Computed values

At the r²SCAN+D3(BJ)-ATM level, HgLi2SiSe4 in I-42m shows a conduction-band effective mass of 0.19 m₀.
According to HSE12s, SiGe9 in Cm (remark: doubtful) has a conduction-band effective mass of 0.13 m₀.
According to DFT-PBEsol, RaP2O6 in P-31m has a conduction-band effective mass of 0.48 m₀.
At the LMBJ level, SrPdO3 in P63mc (remark: doubtful) shows a conduction-band effective mass of 3.34 m₀.
According to DFT-PBEsol, the titanium tin carbide Ti2Sn3C5 in P3m1 has a conduction-band effective mass of 0.74 m₀.
At the DFT (LDA) level, InAlMo2O8 in P-3m1 (remark: doubtful) shows a conduction-band effective mass of 2.18 m₀.
At the DFT (LDA) level, the vanadium cobalt silicide VCoSi in F-43m shows a conduction-band effective mass of 0.31 m₀.
According to DFT-HSE06, the silver zinc iodide Ag2ZnI4 in I-4 has a conduction-band effective mass of 0.26 m₀.
According to DFT-PBEsol, Zr3GeO8 in P-43m has a conduction-band effective mass of 2.05 m₀.
According to r²SCAN+rVV10, ScK2SbTe2S2 in P2/m has a conduction-band effective mass of 0.40 m₀.
According to DFT-HSE06, SrGeSSe in P4/mmm has a conduction-band effective mass of 0.18 m₀.
According to optB86b-vdW, CdMg2Se2Te in Cmc2_1 has a conduction-band effective mass of 0.16 m₀.
According to r²SCAN+rVV10, the strontium lanthanum bismuth oxide Sr2LaBiO6 in R-3 has a conduction-band effective mass of 0.68 m₀.
According to DFT-PBEsol, Ba2ScAgO4 in P4/mmm has a conduction-band effective mass of 1.63 m₀.
According to GLLB-SC, Sr3SeTe2 in P-3m1 has a conduction-band effective mass of 0.39 m₀.
At the HSEsol level, the copper mercury gallium telluride CuHg2GaTe4 in I-42m shows a conduction-band effective mass of 0.05 m₀.
According to DFT-r2SCAN, the barium calcium telluride Ba2CaTe3 in P-3m1 has a conduction-band effective mass of 0.38 m₀.
At the DFT-r2SCAN level, the cesium rubidium magnesium hydride CsRb2Mg3H9 in R3m shows a conduction-band effective mass of 0.40 m₀.
According to r²SCAN+D3(BJ), Al2Sc2GeO8 in C2/m has a conduction-band effective mass of 0.65 m₀.
At the DFT (LDA) level, Rb3SeO4H in P-43m shows a conduction-band effective mass of 1.18 m₀.
According to HSE12s+SOC, NaKCs2OAt2 in Immm has a conduction-band effective mass of 0.31 m₀.
At the DFT-PBEsol level, K2ThAu2Te4 in C2/m (remark: doubtful) shows a conduction-band effective mass of 0.39 m₀.
According to OFR2, the magnesium zirconium oxide Mg2ZrO4 in C2/m has a conduction-band effective mass of 0.77 m₀.
At the mBJ level, MgCdO2 in Pmmn shows a conduction-band effective mass of 0.35 m₀.